Simulation summary

| formula | space group | case | method | remark | result |
|---|---|---|---|---|---|
| rhombohedral yttrium oxyfluoride | R-3m, #166 | Co incorporated on the Y sublattice | HSE06 | less sure for a partly filled d or f shell; the host's gap may be too narrow; this method missed its lab check | transition level above valence band (+1/0) 1.06 eV; transition level below conduction band (+1/0) 5.58 eV; transition level above valence band (0/-1) 2.48 eV; transition level below conduction band (0/-1) 4.16 eV; transition level above valence band (-1/-2) 5.48 eV; transition level below conduction band (-1/-2) 1.16 eV |
| HfZrO4 | Pc | Sb on Hf's site, net spin 1 μB at charge 0 and 0 μB at charge -1 | HISS | one charge is never the lowest (negative U); this method missed its lab check | transition level above valence band (0/-1) 3.51 eV; transition level below conduction band (0/-1) 2.98 eV |
| α-quartz germanium dioxide | P3121, #152 | Pd incorporated on the Ge sublattice | DD-RSH-CAM | not converged with the cell's size; less sure for a partly filled d or f shell; the carriers may be the host's own; a charge may not be stable; the host's gap may be too wide | transition level above valence band (+4/+3) 1.68 eV; transition level below conduction band (+4/+3) 6.70 eV |
| magnesium oxide | - | Hg incorporated on the Mg sublattice, total magnetic moment 1 μB for q = +1 and 0 μB for q = 0 | r²SCAN | this method missed its lab check | transition level above valence band (+1/0) 0.48 eV; transition level below conduction band (+1/0) 5.21 eV |
| orthorhombic strontium bismuth tantalate | Cmc21, #36 | B incorporated on the Ta sublattice | r²SCAN with HSE06 band edges | a charge may not be stable; the host's gap is unsure; the carriers probably lie mostly on the host's atoms | transition level above valence band (+3/+2) 0.94 eV; transition level below conduction band (+3/+2) 2.83 eV; transition level above valence band (+2/+1) 1.17 eV; transition level below conduction band (+2/+1) 2.60 eV |
| zircon-type hafnium silicate | - | Ti incorporated on the Hf sublattice paired with N incorporated on the O sublattice, global-minimum configuration found for each charge state | r²SCAN | not checked against measurements | transition level above valence band (0/-1) 1.47 eV; pressure coefficient of the transition level's height above the valence band (0/-1) 11 meV/GPa; pressure coefficient of the transition level's depth below the conduction band (0/-1) 14 meV/GPa |
| IGZO | P2/m, #10 | Zn on the Ga site paired with N incorporated on the O sublattice, cation-ordered structure, O site coordinated by 1 Ga + 3 In, average distance 2.15 Å, total magnetic moment 1 μB for q = +3 and 2 μB for q = +2, metastable configuration for q = +2 | HISS | it has rearranged away from the named sites; an unsure charge correction; this method missed its lab check | transition level above valence band (+3/+2) 3.55 eV; transition level below conduction band (+3/+2) 0.49 eV |
| adsorbed titanium atom on freestanding single-layer WSe2 (2H phase) under a biaxial tensile strain of 4% | - | - | rev-vdW-DF2 | such values missed their lab check | transition level above valence band (+2/+1) -0.29 eV; transition level below conduction band (+2/+1) 1.38 eV; transition level relative to the vacuum level (+2/+1) -5.71 eV |
| monoclinic ZrO2 | P21/c | Cd on Zr's site, net spin 1 μB at charge +1 and 0 μB at charge 0 | DD-r²SCAN | the same atoms are lower as another defect; the host itself traps this carrier about as well | transition level above valence band (+1/0) 1.08 eV; transition level below conduction band (+1/0) 4.93 eV |
| fluorite calcium fluoride | - | Ag in an interstitial position | r²SCAN with HSE06 band edges | a lower state may be missing; the guest may have taken a host atom's site; less sure for a partly filled d or f shell; the host's gap may be too narrow | transition level above valence band (+1/-1) 7.42 eV; transition level below conduction band (+1/-1) 2.02 eV |
| zircon-type ZrSiO4 | - | Zr-site vacancy paired with F incorporated on the O sublattice, global-minimum configuration found for each charge state | r²SCAN | not checked against measurements | transition level above valence band (-1/-3) 0.97 eV; pressure coefficient of the transition level's height above the valence band (-1/-3) 16 meV/GPa; pressure coefficient of the transition level's depth below the conduction band (-1/-3) 12 meV/GPa |
| Mg1 Se4 Zn3 | P-43m, #215 | Sr incorporated on the Zn sublattice, alloy with ordered site occupancies | DD-RSH-CAM | a charge may not be stable | transition level above valence band (+2/0) 0.15 eV; transition level below conduction band (+2/0) 3.22 eV |
| bixbyite yttrium oxide | - | Sb incorporated on the Y sublattice, on Y bonded to 6 O at 2.28 Å on average, magnetization 1 μB per cell at charge -3 and 0 μB per cell at charge -4 | DD-r²SCAN | it has rearranged away from the named sites; one charge is never the lowest (negative U); the same atoms are lower as another defect | transition level above valence band (-3/-4) 5.80 eV; transition level below conduction band (-3/-4) 1.02 eV |
| YAG (YAG) | - | Rh incorporated on the Al sublattice, at the 16a Wyckoff position with 6 O nearest neighbours, average distance 1.92 Å | HSE06 | less sure for a partly filled d or f shell; the host's gap may be too narrow | transition level above valence band (+2/+1) 0.55 eV; transition level below conduction band (+2/+1) 5.73 eV; transition level above valence band (+1/0) 1.82 eV; transition level below conduction band (+1/0) 4.46 eV; transition level above valence band (0/-1) 4.93 eV; transition level below conduction band (0/-1) 1.36 eV |
| Ge4 S1 Se3 | P-1, #2 | Sc incorporated on the Ge sublattice, ordered alloy, Wyckoff 2i, site coordination 1 S + 2 Se, d_avg = 2.53 Å | r²SCAN+rVV10 with HSE06 band edges + a hydrogenic model with r²SCAN's band mass | less sure for a partly filled d or f shell; this method missed its lab check | transition level above valence band (+1/0) 1.44 eV; transition level below conduction band (+1/0) 0.01 eV |
| bixbyite scandium oxide | - | Mg incorporated on the Sc sublattice, on Sc bonded to 6 O at 2.12 Å on average, magnetization 2 μB per cell at charge +1 and 1 μB per cell at charge 0 | r²SCAN | the same atoms are lower as another defect; one charge would lose its carrier to a band; the host itself traps this carrier about as well; this method missed its lab check | transition level above valence band (+1/0) -0.03 eV; transition level below conduction band (+1/0) 4.46 eV |